Computed values

| Compound | Space group | Case | Method | Remark | Work function [eV] |
|---|---|---|---|---|---|
| CN2TiW2 | P-6m2, hexagonal | (11-20) facet, 4.3 Å thin film | DFT (r2SCAN) | - | 4.2 |
| CoFeO2 | P4/mmm, tetragonal | (110) facet, 6.3 Å thin film | DFT (PBEsol) | not the ground state | 4.0 |